Calculated properties

We ran HSE06 on r²SCAN geometries on an O atom (bonded to 2 In and 1 Zn; 2.66 Å from the defect) at an O vacancy holding one H (charge -1; as H on metal; the missing O was bonded to 3 In; nearest metals In at 2.0 Å, In at 2.2 Å, In at 2.3 Å, Ga at 3.2 Å and Zn at 3.6 Å) in low-density amorphous InGaZnO₄ (4.75 g/cm³) (remark: such values missed their lab check; a learned potential made the glass; it may ionize in a larger cell; metals trap two of the electrons, and in HSE06 such forms are almost never as stable as charge +1) and found that its ¹⁷O QCC (C_Q) is 4.63 MHz.